crystal	case	theory	remark	¹³⁹La isotropic hyperfine coupling constant [MHz]	axial component T of the ¹³⁹La A-tensor (A∥ = a_iso + 2T) [MHz]
hexagonal La2O3	defect pair of aluminum on the lanthanum site and nitrogen on the oxygen site (Al_La–N_O), charge 0, spin 1/2, on the O site with 6 La at a mean 2.73 Å, about Cs symmetry, nucleus: La with 6 O at 2.38 to 2.75 Å and 1 N at 2.70 Å, 2.7 Å from the atom with the most spin, mean of 2 alike	hybrid DFT (HSE06)	this charge is never the stable one; the isotropic part lacks core polarization	-17.4	2.93